Simulation summary

* Zn2CdHgSe4 in P-42m: Stillinger-Weber (force field) bulk modulus K 59 GPa
* TaNb3AsP3 in Cm: PET-OMat-S (machine-learned potential) bulk modulus K 183 GPa